Computed values

A15 V$_{3}$Pd (Pm$\bar{3}$n) by r2SCAN → C$_{11}$ 361 GPa, C$_{12}$ 95.8 GPa, C$_{44}$ 71.4 GPa
KPu2Cl7 (Cmmm) by r2SCAN+U → mean K Bader volume 26.0 Å3, mean Pu Bader volume 19.8 Å3, mean Cl Bader volume 33.7 Å3
Sr$_{3}$MgGa (Cmcm) by r2SCAN → bulk resistivity times mean free path along the axis where the product is largest 36.0 ×10⁻¹⁶ Ω m²
Ba$_{8}$SrAu$_{6}$ (R$\bar{3}$) by r2SCAN+rVV10 → mean atomic volume 42.5 Å^3/atom